[rev-vdW-DF2] ThIrBeSi2 (space group I4mm): volumetric mass density = 9.69 g/cm^3, density of states at the Fermi energy = 0.31 per eV per atom
[DFT (r2SCAN)] orthorhombic La2Ti2O7 (space group Cmc2_1): volumetric mass density = 5.78 g/cm^3, cohesive energy (E_coh) = 7.01 eV per atom; vs lab value: La2Ti2O7 (P21): density 5.6 g/cm³
[r2SCAN+rVV10] PbO (space group P2_1/m): volumetric mass density = 9.56 g/cm^3, energy relative to the most stable decomposition products = 13 meV atom⁻¹, cohesive energy (E_coh) = 4.23 eV per atom; vs lab value: PbO (phase not stated): density 9.53 g/cm³, cohesive energy 662 kJ/mol (heats of formation)
[r2SCAN+D4] Ag2TeBr6 (space group R-3): volumetric mass density = 5.12 g/cm^3
[DFT (r2SCAN)] TiTa2NbB4 (space group Pmm2): volumetric mass density = 10.22 g/cm^3, energy relative to the most stable decomposition products = -2 meV atom⁻¹, cohesive energy (E_coh) = 7.37 eV per atom, density of states at the Fermi energy = 0.23 per eV per atom
[r2SCAN+rVV10] hexagonal LiBH4 (space group P63mc): volumetric mass density = 0.69 g/cm^3, cohesive energy (E_coh) = 3.21 eV per atom; vs lab value: LiBH4 (Pnma): density 660 kg/m³ (298 K)
[DFT (r2SCAN)] ThAu2Pb (space group Fm-3m): volumetric mass density = 14.52 g/cm^3, energy relative to the most stable decomposition products = 5 meV atom⁻¹, cohesive energy (E_coh) = 4.49 eV per atom, density of states at the Fermi energy = 0.35 per eV per atom
[DFT (r2SCAN)] LuNiPb (space group F-43m): volumetric mass density = 11.32 g/cm^3, energy relative to the most stable decomposition products = -10 meV atom⁻¹, cohesive energy (E_coh) = 4.38 eV per atom, density of states at the Fermi energy = 1.02 per eV per atom